Simulation summary

InGaAlSb3 (Imm2), (010) surface, 8.9 Å film by LDA => computed E_g 0.63 eV
IrCoSi₂ (iridium cobalt silicide) (No. 4), (100) slab, slab thickness = 9.2 Å by GGA-PBE => computed E_g 0.00 eV